DFT results

Within r²SCAN, the recoil ejection of GeCl3 from the surface of Cl-modified Ge(100) (9.4 Cl atoms/nm² added to the clean p(2×2) buckled-dimer surface) (whole GeCl₃ group kicked along the outward surface normal, 1 Ge–Ge bond to the surface, group's Ge atom 1.39 Å below the topmost atom, 1.28 nm² cell, 0 K) (remark: Bader's method divides the host's own bonds unreliably) is found to have a Bader effective charge of the struck germanium atom before momentum transfer of 1.34 e and an avg. Bader charge (bonded Ge neighbors, pre-kick) of 0.08 e. Within PBEsol on HSE06 geometries, the Mg–N complex (Mg_Al–N_O) in α-alumina in R3̄c (charge +3, spin 1/2, about C1 symmetry, nucleus: Al with 5 O at 1.73 to 1.92 Å, 2.34 Å from the atom with the most spin) is found to have a ²⁷Al quadrupolar coupling constant of -5.18 MHz and an integrated spin magnetization in the atom's Voronoi volume of 0.013 electrons.